GdTi3H8 (Pm-3m) was studied in r2SCAN, where its volume per atom equals 8.5 A^3/atom. Within r2SCAN, As1 Cd4 Cl1 Se2 (Pmn21) is found to have a magnetic moment of 0.00 Bohr magnetons per atom.